Calculated properties

MACE-MPA-0 (machine-learned potential) gives Hf4RuN4 (space group I4/m) an elastic constant C11 of 187.6 GPa, an elastic constant C12 of 180.3 GPa, an elastic constant C13 of 92.30 GPa, an elastic constant C33 of 399.3 GPa and an elastic constant C44 of 89.73 GPa.